First-principles data

We ran r2SCAN on PtRu2 in P6_3/mmc, No. 194 and found that its volume per atom is 14.1 A^3/atom.
We ran r2SCAN on AuAg2Zr in I4/mmm, No. 139 and found that its second-order elastic constant C13 is 117.7 GPa, its second-order elastic constant C33 is 147.0 GPa, its second-order elastic constant C44 is 65.95 GPa, its ν_H is 0.368, its longitudinal sound velocity v_l (polycrystalline) is 3.997 km/s and its transverse wave speed c_T in a polycrystalline solid is 1.825 km/s.
When LuZrZnCd in I4/mmm is calculated with r2SCAN, the volume per atom is 21.2 A^3/atom.
We ran PET-OMat-S (machine-learned potential) on IrLaSb in P6_3/mmc, No. 194 and found that its E_f is -0.82 eV/atom.
When TiZrHfSe4S2 in Cm, No. 8 is calculated with HSE06+D3(BJ), the calculated band gap E_g is 0.53 eV.
When Ga3AlYSr in R3m, No. 160 is calculated with LDA, the calculated band gap E_g is 0.00 eV.
When TaVMo2 in C2/m is calculated with r2SCAN, the D_calc is 11.28 g cm⁻³, the average nearest-neighbor distance is 2.695 Å, the a is 5.447 Å, the lattice parameter b is 8.750 Å, the c lattice constant is 2.795 Å and the lattice parameter β (conventional cell) is 110.5 deg.
We ran HSE06 on Cu2InCoSe4 in I-42m and found that its magnetic moment per atom is 0.25 Bohr magnetons per atom.
We ran HSE06 on MoLuN3 in Ama2, No. 40 (remark: without LO-TO splitting) and found that its highest-frequency Γ mode without LO–TO splitting is 963 cm^-1.
We ran LDA on Cu4Sc3Si2 in P-62m, No. 189 and found that its E_f is -0.57 eV/atom.
We ran PET-MAD-S 1.6 (machine-learned potential) on ordered Hg0.4Zn0.6S in R3m, No. 160 and found that its lowest optical-branch frequency at the BZ center (negative for an imaginary mode) is 17.75 cm^-1, its average lattice thermal conductivity at room temperature is 1.065 W/mK, its κ_ph(300 K) perpendicular to the c axis is 1.445 W/mK, its c-axis lattice thermal conductivity at room temperature is 0.306 W/mK and its isotropic average of the lattice thermal conductivity tensor at room temperature in the absence of isotopic disorder is 1.087 W/mK.
We ran r2SCAN on Fe4Cr in I4/mmm, No. 139 (remark: doubtful) and found that its D_calc is 7.708 g cm⁻³, its average nearest-neighbor distance is 2.482 Å, its a is 2.884 Å, its c lattice constant is 14.27 Å and its mean distance d_avg of the 8 nearest atoms from the Cr site is 2.501 Å.